Computed values

crystal & space group & functional & net magnetic moment μ [μ_B/atom] \\
\hline
LuPO$_4$ & P6$_4$22 & PBE & 0.00 \\